Calculated properties

Boltzmann equation in r2SCAN+U gives Cu3CoRh2O6 (C2/m, monoclinic) (temperature: 300) a mean lattice thermal conductivity in r2SCAN+U at 300 K of 46.2 W/(m K), a lattice thermal conductivity in its worst direction at 300 K by the Boltzmann equation in r2SCAN+U of 40.25 W/(m K), a ratio of the best direction's lattice thermal conductivity to the worst's at 300 K by the Boltzmann equation in r2SCAN+U of 1.37, a mean width of the phonons, as a share of their frequency, at 300 K by the Boltzmann equation in r2SCAN+U of 0.71 % and a share of the lattice thermal conductivity that is tunnelling between modes at 300 K by the Boltzmann equation in r2SCAN+U of 0.47 %.
Boltzmann equation in r2SCAN+U gives InMoO3 (R3c, rhombohedral) (temperature: 300) (remark: without scattering by spins) a mean lattice thermal conductivity in r2SCAN+U at 300 K of 19.3 W/(m K), a lattice thermal conductivity in its worst direction at 300 K by the Boltzmann equation in r2SCAN+U of 19.21 W/(m K) and a ratio of the best direction's lattice thermal conductivity to the worst's at 300 K by the Boltzmann equation in r2SCAN+U of 1.00.
Boltzmann equation in r2SCAN+U gives SrNi7Al6O18 (P-1, triclinic) (temperature: 300) (remark: without scattering by spins) a mean lattice thermal conductivity in r2SCAN+U at 300 K of 4.45 W/(m K), a lattice thermal conductivity in its worst direction at 300 K by the Boltzmann equation in r2SCAN+U of 3.87 W/(m K) and a ratio of the best direction's lattice thermal conductivity to the worst's at 300 K by the Boltzmann equation in r2SCAN+U of 1.37.
Boltzmann equation in r2SCAN+U gives CuBe2CoO4 (P-3m1, trigonal) (temperature: 300) a mean lattice thermal conductivity in r2SCAN+U at 300 K of 125.5 W/(m K), a lattice thermal conductivity in its worst direction at 300 K by the Boltzmann equation in r2SCAN+U of 63.99 W/(m K), a ratio of the best direction's lattice thermal conductivity to the worst's at 300 K by the Boltzmann equation in r2SCAN+U of 2.44, a mean width of the phonons, as a share of their frequency, at 300 K by the Boltzmann equation in r2SCAN+U of 0.45 % and a share of the lattice thermal conductivity that is tunnelling between modes at 300 K by the Boltzmann equation in r2SCAN+U of 0.14 %.
Boltzmann equation in r2SCAN+U gives Cu3HfTa3O11 (Cc, monoclinic) (temperature: 300) a mean lattice thermal conductivity in r2SCAN+U at 300 K of 1.53 W/(m K), a lattice thermal conductivity in its worst direction at 300 K by the Boltzmann equation in r2SCAN+U of 1.31 W/(m K), a ratio of the best direction's lattice thermal conductivity to the worst's at 300 K by the Boltzmann equation in r2SCAN+U of 1.35, a mean width of the phonons, as a share of their frequency, in r2SCAN+U at 300 K of 4.8 % and a share of the lattice thermal conductivity that is tunnelling between modes at 300 K by the Boltzmann equation in r2SCAN+U of 42.62 %.
Boltzmann equation in r2SCAN+U predicts that Ca2WO5 (P21, monoclinic) (temperature: 300) has a mean lattice thermal conductivity in r2SCAN+U at 300 K of 2.49 W/(m K), a lattice thermal conductivity in its worst direction at 300 K by the Boltzmann equation in r2SCAN+U of 2.15 W/(m K), a ratio of the best direction's lattice thermal conductivity to the worst's at 300 K by the Boltzmann equation in r2SCAN+U of 1.33, a mean width of the phonons, as a share of their frequency, in r2SCAN+U at 300 K of 3.3 % and a share of the lattice thermal conductivity that is tunnelling between modes at 300 K by the Boltzmann equation in r2SCAN+U of 26.26 %.
Boltzmann equation in r2SCAN+U gives PtVO4 (I41md) (temperature: 300) (remark: without scattering by spins) a mean lattice thermal conductivity in r2SCAN+U at 300 K of 26.5 W/(m K), a lattice thermal conductivity in its worst direction at 300 K by the Boltzmann equation in r2SCAN+U of 22.56 W/(m K) and a ratio of the best direction's lattice thermal conductivity to the worst's at 300 K by the Boltzmann equation in r2SCAN+U of 1.53.
Boltzmann equation in r2SCAN+U gives BaLu2MnO5 (Pnma) (temperature: 300) (remark: without scattering by spins) a mean lattice thermal conductivity in r2SCAN+U at 300 K of 3.65 W/(m K), a lattice thermal conductivity in its worst direction at 300 K by the Boltzmann equation in r2SCAN+U of 3.35 W/(m K) and a ratio of the best direction's lattice thermal conductivity to the worst's at 300 K by the Boltzmann equation in r2SCAN+U of 1.27.